DFT results

MgZnSe2 (P3m1) (biaxial ε∥ = +1.6%, (0001) plane) was studied in GW (G0W0@PBE), where its theoretical band gap Eg equals 2.75 eV.
SnTiO3 (Amm2) (P = 5 GPa) was studied in PBEsol (remark: doubtful), where its d_min(Sn–first shell) equals 2.201 Å.
Hf3ZrS5Se3 (Pm) (under uniaxial strain of +4.5% in the [100] direction) was studied in PBE+D3(BJ), where its hole effective mass (harmonic mean over directions) equals 0.290 mₑ, its E_strained − E_unstrained equals 16.80 meV per atom and its applied uniaxial stress (σ > 0 for tension) equals 5.267 GPa.
Na2La2Si3O10 (I4/mmm) was studied in r2SCAN, where its unit-cell edge length a equals 3.527 Å, its c-axis length equals 29.37 Å, its mass per unit volume equals 5.162 g/cm3 and its average nearest-neighbor distance equals 1.892 Å.